Simulation summary

| Formula | Space group | Functional | Net magnetic moment [μB/atom] |
|---|---|---|---|
| orthorhombic aluminum vanadium oxide (AlVO<sub>4</sub>) | C222<sub>1</sub> | r²SCAN+U | 0.0 |